A freestanding sheet of ZrSSe (in the SnSSe lattice) was studied in r2SCAN, where its ionisation energy equals 6.25 eV.
Within PBEsol, a freestanding sheet of Hf2SnS3Se3 (isotropic in-plane strain of -1.5%) (remark: doubtful) is found to have an ionisation energy of 6.04 eV.
Within LDA, a freestanding sheet of BiSbSe2Te (isotropic in-plane strain of +2.25%) is found to have an ionisation energy of 5.90 eV.
A freestanding sheet of Sb3In2GaSe6Te3 was studied in PBEsol (remark: doubtful), where its ionisation energy equals 4.63 eV.
A freestanding sheet of Pd2TeSeS2 (isotropic in-plane strain of +2%) was studied in PBE (remark: doubtful), where its ionisation energy equals 5.27 eV.
A freestanding sheet of SnSe2 (in the ZrSe2 lattice) was studied in PBEsol, where its ionisation energy equals 5.81 eV.
Within HSE06@PBE, a freestanding sheet of LaOBiS2 (isotropic in-plane strain of +1.6%) is found to have an ionisation energy of 5.66 eV.
A sheet of ScSbSeTe2 was studied in HSE06 (remark: doubtful), where its ionisation energy equals 6.24 eV.
A freestanding sheet of SnSiS2Se2 (isotropic in-plane strain of +2.4%) was studied in SCAN (remark: doubtful), where its ionisation energy equals 6.18 eV.
Within LDA, a freestanding sheet of SnS is found to have an ionisation energy of 4.83 eV.
A freestanding sheet of Sb2Se3 was studied in HSE06@PBE, where its ionisation energy equals 5.78 eV.
Within r2SCAN, a sheet of Sb4Se5S (+0.8% uniaxial strain in its plane, at right angles to a shortest lattice vector) is found to have an ionisation energy of 5.87 eV.
A sheet of As2Se3 was studied in LDA, where its ionisation energy equals 5.33 eV.
A sheet of WMoS3Se was studied in r2SCAN (remark: doubtful), where its ionisation energy equals 6.09 eV.
A freestanding sheet of Bi2ScSbSe2Te4 was studied in HSE06 (remark: doubtful), where its ionisation energy equals 5.78 eV.
Within optB86b-vdW, a freestanding sheet of CrBr3 (isotropic in-plane strain of +1.5%) is found to have an ionisation energy of 6.41 eV.
Within r2SCAN, a freestanding sheet of BiSbSe3 (remark: doubtful) is found to have an ionisation energy of 5.84 eV.
Within PBEsol, a sheet of Sn2SeTe (+1% biaxial strain in its plane) is found to have an ionisation energy of 4.16 eV.
Within r²SCAN+D3(BJ), a freestanding sheet of Al2SeS is found to have an ionisation energy of 6.21 eV.
A sheet of Ga4Se3S was studied in PBE (remark: doubtful), where its ionisation energy equals 5.86 eV.
Within WC, a sheet of InSb3Te6 (remark: doubtful) is found to have an ionisation energy of 4.92 eV.
A sheet of Re3Te2Se2Br was studied in revTPSS, where its ionisation energy equals 5.97 eV.
A freestanding sheet of GeSe (isotropic in-plane strain of +2.25%) was studied in r²SCAN+rVV10, where its ionisation energy equals 5.11 eV.
Within PBE, a freestanding sheet of Cu2MnBr6 is found to have an ionisation energy of 6.03 eV.